First-principles data

Formula & Symmetry & System & Functional & Remark & Result \\
\hline
KClF2(11-20) & R-3m & 10.8 Å film & r²SCAN & - & γ_surf 0.19 J m⁻² \\
Pd2Cr3(110) & I4/mmm & 7.8 Å film & r²SCAN & doubtful: the cells may be in different spin or electronic states, so their differences needn't come from the stated change & workfunction 4.83 eV \\
CuSc4Mg3 & P4/mmm & Cd(Mg) (13-fold site), 1 in 12 & HSE & doubtful: it includes the strain energy of another functional's geometry & ΔE_sub -0.60 eV \\
PtSrBa & P3m1 & - & SevenNet-0 (machine-learned potential) & - & minimum optical phonon frequency ω_min at the Γ point (imaginary modes negative) 65.64 cm^-1 \\
GeSb2Se2Te2 & Cm & I(Te) (next to 3 Sb), 1 in 12 & HSE & - & theoretical energy gap between occupied and unoccupied states 0.000 eV \\
Pb2Ag5O6 & P-31m & C(O), 1 in 12 & revTPSS & - & near-Fermi-level density of states (DOS, window half-width ≈ 0.4 eV) 0.197 states/eV per atom \\
CoIrHfSc(110) & F-43m & 4.5 Å film & PBEsol+DMFT & - & largest persistent d-electron local moment in the paramagnet 0.271 μ_B; max. d-shell μ_inst 1.457 μ_B; quasiparticle mass renormalization 1.244 \\
SnNi6TeSe(100) & I4mm & 7.4 Å film & r²SCAN & - & average nearest-neighbor distance ⟨dNN⟩ 2.405 Å; film thickness measured between the outermost atomic centers 6.672 Å; closest atom–atom distance 2.254 Å \\
TiIrPt2 & P4/mmm & neutral Ir vacancy, 32-atom cell & GGA-PBEsol & - & near-Fermi-level density of states (DOS, window half-width ≈ 0.4 eV) 0.483 states/eV per atom \\
Sr7Ba2 & - & slab model of the (10-11) surface, about 10 Å thick ({811} on the underlying cubic axes), with Y for the outermost Sr & HISS & - & theoretical energy gap 0.00 eV \\
HgZn5Te6 & R3 & neutral Te vacancy (site 1 of 4), 24-atom cell, from the pure elements & r²SCAN & - & energy of formation 1.83 eV \\
In2Ga2AlN5 & C2 & (100) surface, 3.7 Å film & GGA-PBEsol & - & valence band maximum below the vacuum level 5.16 eV \\
Ba4CuAu2 & C2/m & - & HISS & - & volume 41.4 Å³ per atom \\
Mg2C & Fm-3m & (111) surface, 15.7 Å film & WC & - & conduction band minimum below the vacuum level 2.17 eV \\
Ga2Ti6C & P4/mmm & W(Ti) (12-fold site), 1 in 24 & HSE & - & near-Fermi-level density of states (DOS, window half-width ≈ 0.4 eV) 0.636 states/eV per atom \\
AgMg2Ca3 & P4/mmm & - & DFT-LDA & - & near-Fermi-level density of states (DOS, window half-width ≈ 0.2 eV) 0.805 states/eV per atom \\
W2CrNb2 & C2/m & - & r²SCAN & - & average distance from Cr to its 8 nearest neighbors 2.720 Å; average distance from Nb to its 8 nearest neighbors 2.766 Å \\
SnPtNb14 & Cmmm & neutral V(Nb) (site 3 of 6), 32-atom cell & HSE & - & near-Fermi-level density of states (DOS, window half-width ≈ 0.4 eV) 0.832 states/eV per atom \\
HgPd5Se & P4/mmm & neutral V(Pd) (12-fold site), 28-atom cell & r2SCAN-L & - & near-Fermi-level density of states (DOS, window half-width ≈ 0.4 eV) 0.418 states/eV per atom \\
Sn6Ru4Y(001) & I-42m & 4.9 Å film & GGA-PBEsol & - & γ_surf 1.58 J m⁻² \\
In2Ga3PAs4 & Cm & neutral As vacancy (next to 2 Ga and 2 In), 30-atom cell & r²SCAN & - & net spin magnetization integrated over the cell 0.995 μ_B; largest atomic spin magnetic moment 0.191 μ_B \\
melilite-type CuBa2Ge2O7(100) & - & 8.5 Å film & GGA-PBEsol & - & γ_surf 1.38 J m⁻² \\
Pd2PTe3 & P-3m1 & - & MACE-MPA-0 (machine-learned potential) & - & ΔHf -0.21 eV atom⁻¹ \\
PtPd6Au2 & C2/m & neutral Au vacancy, 36-atom cell & r2SCAN+rVV10 & - & near-Fermi-level density of states (DOS, window half-width ≈ 0.4 eV) 1.412 states/eV per atom \\